First-principles data

ZrBaTe₃ in P6₃/mmc was studied in DFT (PBEsol), where its average DOS within approximately ±0.2 eV of the Fermi level equals 0.396 states/eV per atom. Mg6Zn2CN in P4/mmm (-1.6% biaxial strain in the (100) plane) was studied in DFT (PBE), where its average DOS within approximately ±0.2 eV of the Fermi level equals 0.328 states/eV per atom, its ΔE vs. the undeformed cell equals 3.387 meV/atom and its half-trace of the in-plane stress tensor (compression negative) equals -2.140 GPa. W₂NbTa₂C₅ in C2/m (+0.75% uniaxial strain along [001]) was studied in r2SCAN meta-GGA, where its average DOS within approximately ±0.2 eV of the Fermi level equals 0.392 states/eV per atom, its ΔE vs. the undeformed cell equals 0.781 meV/atom and its σ (uniaxial, tension positive) equals 3.164 GPa. A freestanding sheet of ordered TaWS₂Te₁.₅Se₀.₅ was studied in DFT-LDA, where its average DOS within approximately ±0.2 eV of the Fermi level equals 0.631 states/eV per atom.